Computed values

## low quartz (SiO2), Ge_Si-B_Si, charge +1, spin 1, about C1 symmetry, nucleus: O with 1 B at 1.41 Å and 1 Si at 1.66 Å, 2.2 Å from the atom with the most spin
PBEsol on HSE06 geometries results
remark: HSE06, which gave the structure, may spread the hole too far
isotropic ¹⁷O hyperfine coupling a: -16.9 MHz
axial ¹⁷O hyperfine coupling b (A∥ = a + 2b): -20.5 MHz
quadrupole coupling eQVzz/h of ¹⁷O: 4.95 MHz
net spin on the atom (in its Voronoi cell): 0.309 electrons

## rock-salt Al0.75Sc0.25N with 18.8% Hf substitution and 6.25% compensating cation vacancies (both per cation site), unstressed, disorder represented by a single Al24Sc12Hf9N48 quasirandom cell
r2SCAN+rVV10 results
effective coordination number of N: 5.3
mean bond length of N: 2.115 Å

## ZnGaInO4 in #10, F_i-Sn_Ga, Ga and Zn ordered in rows, charge +1, spin 1/2, about Cs symmetry, nucleus: O with 2 Ga at 1.81 to 2.01 Å, with the most spin
r2SCAN on HSE06 geometries results
remark: in a test radical the isotropic part was over 25% off the all-electron value
isotropic ¹⁷O hyperfine coupling a: -65.5 MHz
axial ¹⁷O hyperfine coupling b (A∥ = a + 2b): -82.6 MHz

## PbCdLi2 in #225, r²SCAN geometry
HSE06 hybrid DFT results
mean Fermi velocity: 12.0 ×10⁵ m/s

## SiGe:Bi (F-43m, N_Bi = 2.2×10²⁰ cm⁻³, 0.926% of Si sites), ordered alloy, periodic dopants in charge state q = 0, undoped lattice parameters from r2SCAN, w/o SOC
LAK on r2SCAN geometries results
remark: not checked against measurements
shift of the valence band edge on doping (aligned at the host's cores): -0.008 eV
spectral weight kept by the valence band edge: 100 %
share of the valence band edge on Bi: 0.7 %
shift of the conduction band edge on doping (aligned at the host's cores): -0.031 eV
spectral weight kept by the conduction band edge: 95 %
share of the conduction band edge on Bi: 2.7 %

## Si in #227, ordered alloy with C on 1 of 16 Si sites, neutral Si15C supercell, space group F-43m, (111)[11-2] shear, all other stress components relaxed
RPBE results
remark: not checked against measurements; earlier instabilities weren't tested
ideal shear strength (first peak of the true stress): 7.26 GPa
engineering shear strain at the peak stress: 28 %
change in the ideal shear strength from the pure host's: -6.9 %

## the reaction COOH* → CO2* + H* on Ni(111)
harmonic transition-state theory on optB88-vdW//rev-vdW-DF2 results
remark: the same calculation in rev-vdW-DF2 missed its lab check on barriers
log10 of the forward rate constant in s⁻¹ (200 °C): 5.2
log10 of the forward rate constant in s⁻¹ (300 °C): 6.6
log10 of the forward rate constant in s⁻¹ (400 °C): 7.7
log10 of the backward rate constant in s⁻¹ (300 °C, per site at unit coverages): 2.1

## Pca2₁ ZrO2 with 6.25% Y on cation sites, compensated by vacancies on 1.56% of O sites, unstressed, disorder represented by a single Zr30Y2O63 quasirandom cell
HSE06 hybrid DFT results
remark: not checked against measurements
lattice constant a: 5.278 Å
lattice constant b: 5.073 Å
lattice constant c: 5.111 Å

## Ge-alloyed polar Pca2₁ ZrO2 with Ge on 6.25% of cation sites, coherently strained (111) film, +1% biaxial, disorder represented by one Zr30Ge2O64 quasirandom cell, single ferroelectric domain, 1-axis long, 3-axis parallel to the fluorite-referenced polarization
r2SCAN+rVV10 results
remark: not checked against measurements
piezoelectric constant e33: -1.94 C/m²
piezoelectric constant e31: -2.56 C/m²
piezoelectric constant e32: -2.19 C/m²
piezoelectric constant e15: -0.46 C/m²
piezoelectric constant e24: 0.93 C/m²

## ZrO2 in the polar orthorhombic Pca2_1 structure with Si replacing 6.25% of the cations, the dopants filling adjacent (001) cation planes of the polar phase in turn, fully relaxed Zr30Si2O64 supercell
HSE06 hybrid DFT results
mean static permittivity (at fixed strain): 26.2
static permittivity along the long axis a (at fixed strain): 20.3
static permittivity along b (at fixed strain): 28.1
static permittivity along the polar axis c (at fixed strain): 30.2

## Cu in #225, Ru on Cu's site at the 1/2⟨110⟩ 60° dislocation, slip vector 1/2⟨110⟩ on (111), line sense along ⟨110⟩, one defect per 7.6 Å of dislocation length
DFT (PBEsol) results
distance from Ru to its nearest atom (at the core): 2.49 Å
Löwdin charge of Ru (at the core): -0.49 e
distance of its best site from the core's centre: 3.5 Å
excess Voronoi volume of its best site in the clean core: 5.9 %

## +2 charge state of a peroxide created by self-trapping of holes in a-In-Zn-O (In-to-Zn ratio of 1 to 2), on atoms within a few Å of an O site at the top of the valence band, originally bonded to Zn at 1.89 Å, Zn at 2.00 Å, In at 2.17 Å, In at 2.51 Å
r2SCAN meta-GGA results
remark: a learned potential made the glass; not checked against measurements, and a related check on crystals missed; a single hole may be bound too weakly; one site in one model; includes a lasting rearrangement of the glass; the holes would rather be in the valence band
transition level below conduction band (+2/+1): 1.34 eV
transition level above valence band (+2/+1): -0.41 eV